Simulation summary

| Crystal | Symmetry | Case | Functional | Remark | Result |
|---|---|---|---|---|---|
| aluminium arsenide (AlAs) | - | diffusion of interstitial gallium, charge state +1 | RPA+ on HSE06's orbitals | - | migration energy Em for 3D transport 1.28 eV |
| tetragonal silver zinc oxide (Ag₂ZnO₄) | I4₁/a | oxygen monovacancy, chemical potentials set by the host's decomposition products | r2SCAN with HSE06 band edges | further charges may be stable; The perfect crystal gains by a distortion that a defect or a carrier set off in another calculation, so it is probably unstable at 0 K, and these numbers are for the undistorted form | formation energy at the VBM for charge state +1 -0.35 eV; formation energy at the VBM for charge state 0 0.75 eV; formation energy at the VBM for charge state -1 2.27 eV; formation energy at the VBM for charge state -2 4.14 eV |
| alpha′-FeCo | - | dilute Bi dopant | r2SCAN | it replaces Fe; with a chemical potential of -0.43 eV for the replaced atom | solution enthalpy referenced to the pure solute element 2.57 eV |
| antifluorite dimagnesium stannide | Fm3̄m | aluminum substituting for magnesium, in the growth environment that most promotes this defect | r2SCAN with HSE06 band edges | - | E_form (EF at midgap) 0.68 eV |
| (101̄0)-oriented hexagonal vanadium disilicide surface | - | a half-occupied layer of V termination above 2 Si | r2SCAN | - | mean of the two principal surface stresses (tension positive) 1.3 N/m |
| tetragonal barium ruthenium phosphide (BaRu₂P₂) | I4/mmm | (101)-oriented surface, P termination above Ru | r2SCAN | - | surface relaxation Δz of the outer P atoms (relative to the slab center, outward positive) -0.03 Å |
| elemental silicon (Si) | - | carbon–carbon complex (C_Si–C_Si) | HSE06 | another spin is within 0.1 eV | total magnetization for charge state q = 0 0 μ_B |
| monoclinic gallia | - | carbon–gallium complex (C_O–Gaᵢ) | PBE0 | C_O–Ga_i(+6) may not be converged | (6+/3+) charge transition level above the VBM 2.00 eV |